A (010) slab of TaNbAsP (Imm2, #44) (5.1 Å film) was studied in DFT (r2SCAN), where its mean nearest-neighbor separation equals 2.506 angstrom, its slab thickness between the outermost nuclei equals 3.338 angstrom and its smallest interatomic separation equals 2.448 angstrom.

Within DFT (PBE), a (010)-cut slab of PdSn intermetallic (about 8 Å thick, with Ag for the outermost Pd) is found to have a mean nearest-neighbor separation of 2.737 angstrom, a z_max − z_min of the atomic positions of 6.354 angstrom and a d_NN between a substituted site and the rest of the film of 2.795 angstrom.

Within DFT (r2SCAN), a (0001) slab of rhombohedral Sb (R-3m, #166) (18.4 Å film) is found to have a mean nearest-neighbor separation of 2.929 angstrom, a slab thickness between the outermost nuclei of 16.97 angstrom and a smallest interatomic separation of 2.926 angstrom.

Within DFT (r2SCAN), a (001) slab of scheelite-type SrWO4 (5.9 Å film) is found to have a mean nearest-neighbor separation of 1.911 angstrom, a slab thickness between the outermost nuclei of 4.761 angstrom and a smallest interatomic separation of 1.771 angstrom.

Within DFT (PBEsol), a (010) slab of TiW intermetallic (Cmmm, #65) (11.3 Å film) is found to have a mean nearest-neighbor separation of 2.677 angstrom, a slab thickness between the outermost nuclei of 9.084 angstrom and a smallest interatomic separation of 2.620 angstrom.

A (10-10)-cut slab of PtCuSn2 intermetallic (about 11 Å thick, with Ge for the outermost Sn) was studied in DFT (LDA), where its mean nearest-neighbor separation equals 2.565 angstrom, its z_max − z_min of the atomic positions equals 8.387 angstrom and its d_NN between a substituted site and the rest of the film equals 2.480 angstrom.

A (010) slab of NbWMo2 intermetallic (Cmmm, #65) (6.7 Å film) was studied in DFT (PBEsol), where its mean nearest-neighbor separation equals 2.690 angstrom, its slab thickness between the outermost nuclei equals 4.646 angstrom and its smallest interatomic separation equals 2.659 angstrom.

Within DFT (PBEsol), a (110) slab of L10 NiFe (P4/mmm, #123) (7.0 Å film) is found to have a mean nearest-neighbor separation of 2.435 angstrom, a slab thickness between the outermost nuclei of 5.240 angstrom and a smallest interatomic separation of 2.425 angstrom.

Within DFT (PBEsol), a (11-20) slab of CoNiAl intermetallic (P3m1, #156) (3.9 Å film) is found to have a mean nearest-neighbor separation of 2.357 angstrom, a slab thickness between the outermost nuclei of 2.866 angstrom and a smallest interatomic separation of 2.191 angstrom.

Within DFT (PBE), the (010) surface of Ni2GeSi (P21/m) (3.4 Å film) is found to have a mean nearest-neighbor separation of 2.259 angstrom, a slab thickness between the outermost nuclei of 3.101 angstrom and a smallest interatomic separation of 2.218 angstrom.

A two-dimensional (2D) nanosheet of Ta2Sn2Se7S was studied in DFT (PBEsol), where its mean nearest-neighbor separation equals 2.567 angstrom, its z_max − z_min of the atomic positions equals 3.173 angstrom, its cell parameter a equals 7.188 angstrom, its length of lattice vector b equals 13.44 angstrom, its average distance between S and its 3 nearest neighbours equals 2.548 angstrom and its average distance between Se and its 3 nearest neighbours equals 2.670 angstrom.

The (110) surface of WP2 (C2/m) (5.8 Å film) was studied in DFT (PBEsol), where its mean nearest-neighbor separation equals 2.365 angstrom, its slab thickness between the outermost nuclei equals 4.841 angstrom and its smallest interatomic separation equals 2.247 angstrom.

Within DFT (PBE), a (100) slab of TiRuO4 (titanium ruthenium oxide) (P-421m, #113) (9.3 Å film) is found to have a mean nearest-neighbor separation of 1.872 angstrom, a slab thickness between the outermost nuclei of 9.211 angstrom and a smallest interatomic separation of 1.811 angstrom.

Within DFT (PBE), a (010) slab of orthorhombic BaF2 (4.1 Å film) is found to have a mean nearest-neighbor separation of 2.571 angstrom, a slab thickness between the outermost nuclei of 2.545 angstrom and a smallest interatomic separation of 2.569 angstrom.

Within DFT (PBE), a (100) slab of LiFeP (lithium iron phosphide) (P4/nmm, #129) (5.5 Å film) (remark: doubtful) is found to have a mean nearest-neighbor separation of 2.307 angstrom, a slab thickness between the outermost nuclei of 3.748 angstrom and a smallest interatomic separation of 2.143 angstrom.

A (010) slab of PdNiGeSi (P21/m, #11) (3.4 Å film) was studied in DFT (PBE), where its mean nearest-neighbor separation equals 2.283 angstrom, its slab thickness between the outermost nuclei equals 3.104 angstrom and its smallest interatomic separation equals 2.207 angstrom.